CaPt (space group Cmcm), (111) surface by DFT (r2SCAN) => E_surf 0.8 J/m²
Zr7GeV16O56 (space group R-3) by DFT (r2SCAN) => rigidity modulus 32 GPa, tensile modulus 66 GPa
CoMnSb2O6 (space group No. 15) by r2SCAN+U => largest atomic magnetic moment 2.72 Bohr magnetons, μ_0M_s 0.00 T, lowest energy among non-FM spin configurations, referenced to FM -4 meV per magnetic atom
MgHfO3 (magnesium hafnate) (space group No. 148) by hybrid DFT (HSE06) => theoretical minimum direct band gap 6.81 eV, mass density 7.25 g/cm^3, energy relative to competing phases 55 meV atom⁻¹
SrSn2O3 (space group No. 62) by DD-r2SCANH with spin-orbit coupling => theoretical band-gap energy 1.9 eV
SrZnSe2 (space group I-42d) by r2SCAN+rVV10 => average volume per atom 26 Å³ per atom
Ba3Pt2Zn (space group Pnma), (101) surface by DFT (r2SCAN) => H adsorption energy (r2SCAN) -0.46 eV, r²SCAN adsorption energy of CO -1.739 eV, r²SCAN adsorption energy difference ΔE_H − ΔE_CO 1.27 eV
BaGdAgTe3 (space group No. 63) by r2SCAN+rVV10 => theoretical band-gap energy 1.1 eV
Cs10AsPS8Cl4(120) surface (space group No. 44) by DFT (r2SCAN) => E_surf 0.2 J/m²
Ba3SO6 (space group Fm-3m) by DFT (r2SCAN) => ⟨γ⟩_Wulff 0.36 J/m², proportion of the equilibrium particle surface occupied by the dominant facet type 78 %, flatness of the equilibrium crystal shape 1, elongation of the Wulff shape 1, sphericity of the Wulff shape 0.91, nanoparticle formation energy (size 5 nm) -2.234 eV/atom
Sn8(CNTe)(SCN)7F8 (space group No. 8) by HSE06+D3 => total magnetic moment per atom 0.0 μ_B/atom
Sc3Ga5O12 (space group P-1) by DFT (r2SCAN) => average volume per atom 11 Å³ per atom
KAu (space group Pm-3m) by DFT (r2SCAN) => heat of formation -0.3 eV/atom
TaTe4 (space group P4/ncc), interstitial H by r2SCAN+rVV10 => binding energy Eb of one inserted H atom -0.97 eV, effective volume of one added hydrogen atom 12.3 Å³, change in total magnetic moment of the cell on adding one H atom 0.00 Bohr magnetons
BaCaSn (space group No. 62) by the study of doping limits (r2SCAN, against HSE06's band edges) => upper limit of the Fermi level under n-type doping, measured down from the CBM -0.83 eV, p-type Fermi-level pinning energy above the valence-band maximum -0.42 eV
ZrNi5Zn7 (space group No. 44) by DFT (r2SCAN) => heat of formation -0.3 eV/atom
RuHg7As8P8 (space group No. 1) by r2SCAN+rVV10 => mass density 6.93 g/cm^3, energy relative to competing phases 230 meV atom⁻¹, atomisation energy per atom 2.58 eV/atom, total DOS at the Fermi energy 0.20 per eV per atom
MgV2O5 (space group No. 63) by r2SCANh => theoretical minimum direct band gap 3.10 eV, mass density 3.42 g/cm^3, energy relative to competing phases 7 meV atom⁻¹
LaPtSn2 (space group No. 63) by r2SCAN+rVV10 => average volume per atom 25 Å³ per atom
Ni12Pt3Al (space group No. 123) by DFT (r2SCAN) => total magnetic moment per atom 0.6 μ_B/atom
ZrSnSe4 (space group No. 10) by DFT (r2SCAN) => mass density 5.27 g/cm^3, energy relative to competing phases 61 meV atom⁻¹, atomisation energy per atom 4.11 eV/atom
ZnGeTeO6 (space group No. 149) by r2SCAN+U, scaled to measurement => Eem(Mn²⁺) from r²SCAN+U 2.00 eV
Tc3FeGa4 (space group No. 123) by DFT (r2SCAN) => K0 180 GPa
Fe3Rh4Ge (space group No. 123) by DFT (r2SCAN) (remark: the magnetic order is undecided) => total magnetic moment per atom 0.5 μ_B/atom